Computed values

A defect pair of Be incorporated on the Al sublattice and a vacancy on the N sublattice in AlN (charge +1, spin 1/2, about Cs symmetry, nucleus: Al with 4 N at 1.88 to 1.91 Å, 3.0 Å from the atom with the most spin, mean of 2 alike) was studied in DD-PBE0 on HSE06 geometries, where its Voronoi spin population of the atom equals 0.004 electrons. A defect pair of Ca incorporated on the Y sublattice and Zr incorporated on the Y sublattice in cubic Y2O3 (charge -1, spin 1/2, on the Y site with 6 O at a mean 2.28 Å and the Y site with 6 O at a mean 2.28 Å, about C1 symmetry, nucleus: Y with 6 O at 2.27 to 2.33 Å, 3.82 Å from the atom with the most spin) was studied in PBEsol on HSE06 geometries, where its Voronoi spin population of the atom equals 0.104 electrons. Sn incorporated on the P sublattice in GaP (charge 0, spin 1/2, about C1 symmetry, nucleus: P with 4 Ga at 2.34 to 2.37 Å, 3.91 Å from the atom with the most spin) was studied in PBEsol on HSE06 geometries, where its Voronoi spin population of the atom equals 0.055 electrons. A defect pair of a substitutional Pt impurity and a substitutional Zn impurity in Si (charge -1, spin 1/2, about Cs symmetry, nucleus: Si with 4 Si at 2.35 to 2.36 Å, 5.9 Å from the atom with the most spin, mean of 2 alike) was studied in r2SCAN on HSE06 geometries (remark: sensitive to the k-mesh), where its Voronoi spin population of the atom equals 0.028 electrons. Within PBEsol on HSE06 geometries, Tc incorporated on the Zr sublattice in baddeleyite (ZrO2) (charge -1, spin 1, about C1 symmetry, nucleus: Tc with 6 O at 2.00 to 2.22 Å, part of the defect and with the most spin) is found to have a Voronoi spin population of the atom of 1.624 electrons. Within PBEsol on HSE06 geometries, F on N's site next to Zn on Ga's site in wurtzite GaN (P63mc) (charge 0, spin 1/2, about C1 symmetry, nucleus: F with 2 Ga at 1.98 to 1.99 Å and 1 Zn at 2.20 Å, part of the defect, 2.64 Å from the atom with the most spin) (remark: this charge is never the stable one) is found to have a Voronoi spin population of the atom of 0.116 electrons. Mg on Si's site next to interstitial C in 4H-SiC (P63mc) (4H polytype, charge +1, spin 1/2, on the quasi-cubic site of Si, about Cs symmetry, nucleus: C with 4 Si at 1.88 to 1.89 Å, 4.14 Å from the atom with the most spin) was studied in r2SCAN on HSE06 geometries, where its Voronoi spin population of the atom equals 0.032 electrons. Au incorporated on the Ga sublattice in GaAs (charge +1, spin 3/2, about C3v symmetry, nucleus: Au with 4 As at 2.51 to 2.53 Å, part of the defect and with the most spin) was studied in HSE06 (remark: the ground state is unsure), where its Voronoi spin population of the atom equals 0.442 electrons, its local s-channel spin population (PAW-sphere projection) equals -0.015 electrons, its net p-electron spin within the atom's projector augmented-wave sphere equals 0.121 electrons and its d-orbital spin population in the atom's PAW sphere equals 0.233 electrons. A defect pair of B incorporated on the Si sublattice and N incorporated on the O sublattice in hafnon (HfSiO4) (charge +3, spin 1/2, about C1 symmetry, nucleus: Si with 4 O at 1.62 to 1.64 Å, 3.06 Å from the atom with the most spin) was studied in HSE06, where its Voronoi spin population of the atom equals 0.001 electrons. Within HSE06, a defect pair of Hf incorporated on the La sublattice and Zr incorporated on the La sublattice in hexagonal La2O3 (charge +1, spin 1/2, about Cs symmetry, nucleus: Hf with 6 O at 2.12 to 2.14 Å, part of the defect, 4.0 Å from the atom with the most spin) (remark: this charge is never the stable one) is found to have a Voronoi spin population of the atom of 0.005 electrons and a d-orbital spin population in the atom's PAW sphere of 0.004 electrons. Within DD-PBE0 on HSE06 geometries, a defect pair of Ca incorporated on the Hf sublattice and N incorporated on the O sublattice in monoclinic HfO2 (No. 14) (charge +2, spin 1/2, on the O site with 3 Hf at a mean 2.08 Å, about C1 symmetry, nucleus: Hf with 6 O at 2.01 to 2.24 Å, 3.14 Å from the atom with the most spin) is found to have a Voronoi spin population of the atom of 0.009 electrons. Within DD-PBE0 on HSE06 geometries, a defect pair of Ga incorporated on the Hf sublattice and Y incorporated on the Hf sublattice in ordered Hf0.5Zr0.5O2 (No. 7) (polar orthorhombic phase, Hf and Zr in alternate (001) planes, charge -1, spin 1/2, about C1 symmetry, nucleus: Y with 7 O at 2.15 to 2.52 Å, part of the defect, 2.52 Å from the atom with the most spin) (remark: a lower, rearranged state exists) is found to have a Voronoi spin population of the atom of 0.002 electrons. Within r2SCAN on HSE06 geometries, P on Ge's site next to P on Si's site in zinc-blende SiGe (F-43m) (an ordered alloy, charge +1, spin 1/2, about C3v symmetry, nucleus: P with 3 Ge at 2.38 Å and 1 P at 2.68 Å, part of the defect and with the most spin) is found to have a Voronoi spin population of the atom of 0.304 electrons. Within HSE06, Tc incorporated on the Ga sublattice in β-Ga2O3 (charge +1, spin 3/2, on the Ga site with 6 O at a mean 2.00 Å, about Cs symmetry, nucleus: Tc with 6 O at 1.97 to 2.05 Å, part of the defect and with the most spin) is found to have a Voronoi spin population of the atom of 2.429 electrons, a local s-channel spin population (PAW-sphere projection) of 0.011 electrons, a net p-electron spin within the atom's projector augmented-wave sphere of 0.008 electrons, a d-orbital spin population in the atom's PAW sphere of 2.315 electrons and an atomic f spin population ρf (PAW sphere) of 0.002 electrons. Within PBEsol on HSE06 geometries, a defect pair of a Ge vacancy and an interstitial F atom in Ge (at the measured lattice, charge -1, spin 1, about Cs symmetry, nucleus: Ge with 4 Ge at 2.45 to 2.47 Å, 4.17 Å from the atom with the most spin, mean of 2 alike) (remark: the ground state is unsure; probably depends on the cell's size; not a gapped ground state in this method) is found to have a Voronoi spin population of the atom of 0.032 electrons. Within PBEsol on HSE06 geometries, N on O's site next to interstitial Cu in alpha-Al2O3 (R-3c) (charge -1, spin 1/2, about C1 symmetry, nucleus: Cu with 1 N at 1.93 Å, 3 O at 2.01 to 2.29 Å and 2 Al at 2.12 to 2.25 Å, part of the defect, 2.12 Å from the atom with the most spin) (remark: this charge is never the stable one) is found to have a Voronoi spin population of the atom of 0.205 electrons. A defect pair of C incorporated on the N sublattice and a Si antisite on the N site in β-Si3N4 (charge +1, spin 1/2, on the N site with 3 Si at a mean 1.73 Å and the N site with 3 Si at a mean 1.73 Å, about C1 symmetry, nucleus: Si with 1 C at 1.88 Å and 3 Si at 2.21 to 2.32 Å, part of the defect and with the most spin) was studied in PBEsol on HSE06 geometries (remark: this charge is never the stable one), where its Voronoi spin population of the atom equals 0.295 electrons. Within PBEsol on HSE06 geometries, a defect pair of Zr incorporated on the Si sublattice and an interstitial Cu atom in alpha-quartz SiO2 (charge +2, spin 1/2, about C1 symmetry, nucleus: Cu with 4 O at 1.88 to 2.28 Å, part of the defect and with the most spin) is found to have a Voronoi spin population of the atom of 0.608 electrons.